First-principles data

r²SCAN predicts that Al-site Co at the symmetric tilt grain boundary with (112) boundary plane and [1-10] tilt axis in θ-CuAl2 (substituting for Al 0.5 Å from the boundary plane, one solute atom per 0.83 nm²) (remark: not checked against measurements; a lower, rearranged form isn't counted; the solute relaxes over 1 Å off that site) has a bulk-to-segregation-site energy difference for the solute, substitutional in bulk CuAl2 as reference (negative = exothermic segregation) of -0.93 eV.

r²SCAN gives S substituting for Al at the metastable form of the coincidence interface of Al-terminated θ-CuAl2(001) with N-terminated WC-type TaN(0001) (substituting on the most open Al site, one solute atom per 1.08 nm², matched at 3:15 surface cells, rotated by 15°, TaN strained by 0.1% and -3.7%) (remark: not checked against measurements; an idealized interface, with no sites tried inside the TaN; the clean interface may be only metastable; a lower structure may exist) a bulk-to-segregation-site energy difference for the solute, substitutional in bulk CuAl2 as reference (negative = exothermic segregation) of -0.57 eV.